First-principles data

When LuMg(NO3)5 (P1, triclinic) is calculated with derived from DFT (r2SCAN), the r2SCAN mean-field band gap underlying one-shot GW is 4.19 eV.